* adsorbate-free Co(0001), F atom (bonded to 3 Co of the surface; one of 2 alike) of reacted F2 (split into 2 × F (on Co)), θ = 1.19 nm⁻²: r²SCAN+rVV10 (remark: other products may be lower) length of the shortest bond from fluorine to surface cobalt 2.00 Å, distance from F to the farthest surface Co atom bonded to it 2.06 Å, height above the topmost non-hydrogen atom of the adsorbate-free surface 1.5 Å